[rev-vdW-DF2] reaction Rh(EtCp)(chd)* + O* → Rh(cyclo[CH2CHCHCHCHCH])(EtCp)* + OH* on Rh(211), chd: 1,3-cyclohexadiene (remark: this method puts whole depositions too far uphill; a bond is so stretched that an adsorbate may be little more than its pieces): reaction energy E_rxn, non-interacting separate adsorbates = -1.80 eV
[hybrid DFT (HSE06)] monoclinic Hf0.5Zr0.5O2, space group P21/c, doped with calcium (9.38% of cation sites) and containing 4.69% compensating oxygen vacancies, stress-free, one quasi-random Zr15Hf14Ca3O61 cell: mean static relative permittivity at constant strain = 17.6, minimum principal value of the static relative permittivity tensor at fixed strain = 15.6, intermediate principal value of the clamped static dielectric tensor = 18.0, maximum principal static dielectric constant, strain-clamped = 19.2
[rev-vdW-DF2] a 2-atom Sb cluster on bare α-Al2O3(0001), lowest form found, unreacted with the surface (remark: the same calculation in r2SCAN+rVV10 missed its lab check; the flat form isn't level): energy gain per atom on clustering of isolated adatoms (positive if clustering is favourable) = 1.06 eV, detachment energy of one atom to an isolated adatom = 2.11 eV, E_bind per atom, free-atom reference (positive = stable) = 2.29 eV
[HSE06 on r2SCAN geometries] Si (elemental silicon) (#227), Ti_i at the 90° Shockley partial, Burgers vector 1/6⟨112⟩, line along ⟨110⟩, glide plane (111), core structure: glide set, with the double-period reconstruction, one defect per 15.4 Å of line (remark: not checked against measurements): lowest-formation-energy charge state in the dislocation core, EF at midgap = 1 e, thermodynamically stable defect charge state in bulk, midgap Fermi level = 1 e, ε(+2/+1) − E_VBM,bulk at the core = 0.17 eV, charge transition level ε(+2/+1) in the bulk, relative to the VBM = 0.14 eV, charge transition level ε(+1/0) in the bulk, relative to the VBM = 1.07 eV
[transition-state theory on optB88-vdW//r2SCAN+rVV10] β-Si3N4(0001) surface terminated with 6.0 OH nm⁻² and 6.0 NH nm⁻², tricarbonyl(trimethylenemethane)ruthenium adsorbed on a full inhibitor layer of bis(dimethylamino)dimethylsilane (bound by SiMe2(NMe2)2 + H* → SiC4H12N* + C2H7N; 2.0 per nm²), 1.50 nm² cell (remark: not checked against measurements; the slab has a lower form; with estimated vibrations): log10[k_des,mol (s⁻¹)] at 150 °C = 12.1
[LAK on r2SCAN geometries] amorphous indium gallium zinc oxide with an atomic ratio of In:Ga:Zn = 5:1:3, O atom (bonded to 1 In, 1 Ga and 2 Zn at 1.85 to 2.47 Å), defect-free, quenched sample 2 (remark: such values missed their lab check; a learned potential made the glass): ¹⁷O QCC (C_Q) = -4.27 MHz
[transition-state theory on rev-vdW-DF2//r2SCAN+rVV10] clean TiN(100) surface, reaction [C2H5O]* + Mo(NtBu)2(NMe2)2 → NMe2* + [C2H5O]Mo(NtBu)2(NMe2) (Mo(NtBu)2(NMe2)2 = bis(tert-butylimido)bis(dimethylamido)molybdenum) at a full inhibitor layer of ethanol (bound by EtOH → C2H5O* + ½ H2; 6.7 per nm²), less one molecule per cell,, 1.78 nm² cell, gas at 10 Pa (remark: not checked against measurements; from a constrained structure, not a true saddle; with estimated vibrations): base-10 logarithm of the per-site net rate in s⁻¹ at 150 °C, assuming no competing reactions = -35.8, base-10 logarithm of the per-site net rate in s⁻¹ at 250 °C, assuming no competing reactions = -30.4, base-10 logarithm of the per-site net rate in s⁻¹ at 350 °C, assuming no competing reactions = -26.7
[DFT (r2SCAN)] A-type lanthanum sesquioxide, lanthanum-site hafnium (HfLa), in its lowest form at each charge (remark: not checked against measurements): lowest eigenvalue of the elastic dipole tensor in charge state -1, with the Fermi level at the VBM (positive for lattice expansion) = -5.6 eV, intermediate principal value of the force dipole tensor (elastic dipole, positive for dilation of the crystal) in the -1 charge state, EF at the valence band top = -0.2 eV, maximum principal elastic dipole, charge -1, EF − E_VBM = 0 (positive for expansion) = 1.6 eV
[r2SCAN+rVV10//rev-vdW-DF2] surface reaction C2H4(ads) + O(ads) → CH2CH(ads) + OH(ads) on Ir(211) (remark: the same calculation in rev-vdW-DF2 missed its lab check): activation energy relative to the separately adsorbed reactants = 1.73 eV
[LAK + Boltzmann transport with a constant mean free path] LaRuGe3 (I4mm), r2SCAN structure (remark: not checked against measurements): transverse orbital magnetoresistance ratio averaged over three axes for field times mean free path of 100 T nm = 0.49 %, transverse orbital magnetoresistance ratio averaged over three axes for field times mean free path of 1000 T nm = 25 %, orbital contribution to the longitudinal magnetoresistance at Bλ = 100 T nm, averaged over x, y and z = 0.15 %, orbital contribution to the longitudinal magnetoresistance at Bλ = 1000 T nm, averaged over x, y and z = 6.6 %
[hybrid DFT (HSE06)] V_Si near the SiO2/Si(001) interface, model 3, 8.8 Å into the Si from interface 2, at a site bonded to 4 Si (remark: one site in one model; the defect moves or rebonds away from this site): net spin magnetic moment in charge state -1 = 1 Bohr magnetons, R_min(Si-Si) across the vacancy (charge -1) = 2.42 Å, max. Hirshfeld spin per atom (Si, q = -1) = 0.45 Bohr magnetons
[rev-vdW-DF2] CCHCHCHC adsorbed on Ru(0001): net adsorbate charge (Bader partitioning of the electron density) = -0.97 e, adsorbate-induced work function change, one adsorbate per 1.02 nm² = -0.60 eV, highest-frequency harmonic mode of the adsorbate = 3062 cm^-1
[r2SCAN with HSE06 band edges] ZnInGaO4 (R3m), Be on In's site, with the pure elements as reservoirs (remark: not checked against measurements): formation energy (EF = Eg/2) = 1.32 eV, preferred defect charge q with the electron chemical potential at mid-gap = -1 e
[DFT (PBEsol)] a-SiO2 (4.1 OH/nm²), band of the bend of OH bonded to Si (mixed with the Si-O stretch of OH bonded to Si; motion of the slab's own bonds; the 4th highest in wavenumber of 4 such; one mode per cell) at the reacting site before the step O-H* + SiMe3(NMe2) → O-SiMe2(NMe2)* + CH4, 1.5 nm² cell (remark: not checked against measurements; one small patch, and a learned potential made the glass; less sure, as it couples to atoms that were held): per-cell infrared absorption intensity for light polarized normal to the surface = 14 km/mol
[PBEsol on rescaled r2SCAN geometries (VASP)] GaP (F-43m), N on P's site at the antiphase boundary on (110), after sliding sideways from the ideal structure, charge 0, relative to its site in the bulk (remark: not checked against measurements; the reference site may not be converged): E_site at d = 1.0 Å from the fault center (neighbors: 1 P, 3 Ga) = 0.225 eV, site energy at 2.9 Å from the fault center with 4 Ga neighbors = -0.206 eV
[RPBE on r2SCAN+rVV10 geometries] Fe on free-standing graphene with an O_4 divacancy (O substituting rim carbons) (remark: the same calculation in r2SCAN+rVV10 missed its lab check; a lower state that displaces an atom of the sheet isn't counted): binding energy at the global-minimum site with respect to the free atom, positive if bound = 0.84 eV, energy change from an adatom on the pristine sheet to the most stable site = -0.87 eV